formula, space group, system, functional, remark, result
Y2ScAlO6, R3, "neutral missing Y atom (VY) (site 2 of 2), 40-atom cell", r2SCAN meta-GGA, -, net spin magnetic moment per cell 3 μ_B; maximum local spin moment 0.584 μ_B
Si2CGe, P3m1, "(11-20) surface, 5.2 Å film", DFT-LDA, -, E_vac − E_F 4.78 eV
MnCdV2O7, C2, -, DFT (PBE), doubtful, b-axis length 8.822 Å
4H-silicon carbide, -, "P-on-C substitution (PC) (site 2 of 2), 1 in 16", DFT (PBE), doubtful: it includes the strain energy of another functional's geometry, energy of substitution 2.79 eV